Calculated properties

At the r2SCAN+U level, Li<sub>3</sub>Mg<sub>12</sub>FeO<sub>16</sub> (#229) shows a mass density of 3.55 g/cm3 and an E<sub>hull</sub> (compound itself excluded from the hull) of 18 meV atom⁻¹.